DFT results

1. F2 adsorbed on bare TiN(111), ending in Ti, coverage 1.08 per nm², reacted: split into 2 × F (on Ti), 1 F-F bond opened: rev-vdW-DF2 (remark: the program warned about an electronic state) d_min(F_ads-Ti_surf) 2.12 Å